DFT results

According to r2SCAN+rVV10, BaPdBi3 (space group Pmn21) has a volume per atom of 30.7 Å3/atom.